First-principles data

Hf3O (R-3c)
functional: r2SCAN
volume: 17.1 Å³/atom

Li2NbBiO6 (R3), -1% biaxial strain in the (0001) plane
functional: HSE06@PBE
computed band gap: 2.98 eV